Simulation summary

When one NH3 molecule on free-standing pristine hexagonal bilayer SiO2 (at the transition state for passing through) is calculated with r2SCAN+rVV10, the longest N-H bond length in the molecule is 1.009 Å, the average in-plane displacement of the opening's nearest atoms away from the guest is 0.06 Å, the max. atomic displacement (sheet) is 0.22 Å, the sheet deformation energy is 0.29 eV and the total magnetic moment is 0.00 Bohr magnetons.